DFT results

According to HSE06 hybrid DFT, the tetragonal Pb2CsF5(100) surface [No. 139] (9.4 Å thick) has an avg. NN distance rNN of 2.365 Å, a film thickness (nucleus to nucleus) of 8.534 Å and a min. internuclear distance of 2.149 Å.
At the N12 level, tetragonal CrGeO4 [No. 109] shows a DOS within ~0.4 eV of EF of 0.208 states/eV per atom, a spin polarisation of the electronic states near the Fermi level of 99.26 % and a maximum site-projected spin moment of 1.989 Bohr magnetons.
At the HSE06 hybrid DFT level, a zinc substitutional on indium in orthorhombic Ga3In2As4Sb [No. 22] (1-in-6 replacement) shows a ΔE_sub of 0.16 eV.
At the HSE06 hybrid DFT level, orthorhombic Y3C [No. 71] shows a θD from elastic constants of 330.8 K.
According to HSE06 hybrid DFT, a cadmium substitutional on magnesium (13-fold site) in tetragonal CuSc4Mg3 [No. 123] (1-in-12 replacement) (remark: doubtful: it includes the strain energy of another functional's geometry) has a ΔE_sub of -0.60 eV.
According to r2SCAN meta-GGA, monoclinic Zr2Hf4C3O2 [No. 5] has an average nearest-neighbor distance around Zr (CN = 5) of 2.313 Å and an average nearest-neighbor distance around Hf (CN = 5) of 2.285 Å.
According to DFT (PBEsol), Ga substituting for Sn in MgAg2SnTe4 [I-4] (1 in 5) has a ΔE_sub of -0.12 eV.
According to DFT-LDA, a rhenium substitutional on gallium in spinel zinc gallate [No. 227] (6.25% Re-doped) (remark: doubtful: the moment doesn't fit the electron count, so bands are partly filled on this k-mesh) has a net μ_spin per cell of 2.131 Bohr magnetons and a maximum site-projected spin moment of 1.684 Bohr magnetons.
According to DFT (PBEsol), a tin substitutional on titanium in B11 AuTi (1-in-16 replacement) has a ΔE_sub of 0.65 eV.
According to HSE06 hybrid DFT, a lithium substitutional on aluminum in cubic AlCoMn2 [No. 216] (1-in-8 replacement) (remark: doubtful: the moment doesn't fit the electron count, so bands are partly filled on this k-mesh) has a calculated energy of the lowest unoccupied state relative to the highest occupied state of 0.000 eV, a net μ_spin per cell of 63.75 Bohr magnetons and a maximum site-projected spin moment of 3.751 Bohr magnetons.
At the r2SCAN meta-GGA level, Ge substituting for Ni (site 2 of 3) in Mn2Fe4Co3Ni3 [Pm] (1 in 12) shows a DOS within ~0.4 eV of EF of 0.810 states/eV per atom, a spin polarisation of the electronic states near the Fermi level of -48.17 %, a net μ_spin per cell of 95.41 Bohr magnetons and a maximum site-projected spin moment of 3.318 Bohr magnetons.
According to rev-vdW-DF2, TaSnS4 [C2/m] has an atomic volume of 22.1 Å^3/atom.
At the r2SCAN+rVV10 level, a vanadium substitutional on chromium in tetragonal CrCu2Se4 [No. 111] (1-in-4 replacement) shows a unit-cell parameter a of 5.399 Å, a c-axis length of 5.382 Å, a doped-site bond distance d_avg, averaged over the 4 nearest neighbours of 2.311 Å and a volume change per atom of 0.320 %.
At the r2SCAN meta-GGA level, the neutral gallium vacancy (site 2 of 3) in monoclinic Ga2InP3 [No. 3] (24-atom supercell, referenced to the pure elements) shows an E_f of 4.56 eV.
At the DFT (PBEsol) level, the (010) surface of TiPdSi [Pnma] (7.5 Å film) shows a calculated band gap Eg of 0.00 eV.
According to TASK, trigonal SbTeCl [No. 156] has a calculated lowest direct band-gap energy E_dir of 1.723 eV.
At the r2SCAN meta-GGA level, cubic MoNb4Ta3 [No. 229] shows a formation enthalpy of -0.02 eV/atom.
At the r2SCAN meta-GGA level, the orthorhombic RhIrLa2Mg4(010) surface [No. 38] (4.1 Å thick) shows an avg. NN distance rNN of 2.623 Å, a film thickness (nucleus to nucleus) of 2.763 Å and a min. internuclear distance of 2.601 Å.
At the r2SCAN+D4 level, a neutral indium-on-aluminum antisite (site 2 of 2) in monoclinic ordered In0.625Al0.375N [No. 6] (32-atom supercell, referenced to the pure elements) (remark: doubtful: it includes the strain energy of another functional's geometry) shows an E_f of 3.35 eV.
At the r2SCAN meta-GGA level, tetragonal InAuNi2 [No. 119] shows an atomic volume of 14.5 Å^3/atom.
According to r2SCAN meta-GGA, a selenium substitutional on sulfur (site 2 of 3) in monoclinic Hf3Sr2S8 [No. 12] (1-in-16 replacement) has a ΔE_sub of 0.44 eV.
According to DFT (PBEsol), orthorhombic V3C [No. 59] has a θD from elastic constants of 635.7 K.
At the HSE06 hybrid DFT level, Hf2O [P42/mnm] shows an atomic volume of 15.5 Å^3/atom.
At the r2SCAN+rVV10 level, a niobium substitutional on titanium (site 4 of 4) in Magnéli phase tetratitanium heptoxide (1-in-16 replacement) (remark: doubtful: it includes the strain energy of another functional's geometry) shows a ΔE_sub of 1.95 eV.
According to PET-MAD-S 1.6 (machine-learned potential), Pt4PdZn5 [P4/mmm] has a formation enthalpy of -0.65 eV/atom.
According to rev-vdW-DF2, Ta2Mo2S3Se5 [Cm] has a formation enthalpy of -0.88 eV/atom.
According to DFT-LDA, hexagonal AuTa4C3 [No. 194] has a DOS within ~0.4 eV of EF of 0.392 states/eV per atom.
According to r2SCAN meta-GGA, the tetragonal Bi3Sr4Ba2O2(100) surface [No. 139] (7.6 Å thick) (remark: doubtful: it includes the strain energy of another functional's geometry) has a γ_surf of 0.65 J/m^2.
According to HSE12s, tetragonal Ti3NbHfC5 [No. 107] has a DOS within ~0.2 eV of EF of 0.164 states/eV per atom.
According to HSE06 hybrid DFT, Cs2CaClI3 [Immm] has a calculated band gap Eg of 5.09 eV.
According to HISS, a neutral Hf-on-Nb antisite in LaHfNbN3 [P21/m] (24-atom cell) has a DOS within ~0.4 eV of EF of 0.213 states/eV per atom.
At the r2SCAN meta-GGA level, the (11-20) surface of SrMgAg2Zn2 [P-3m1] (9.0 Å film) shows a workfunction of 3.62 eV.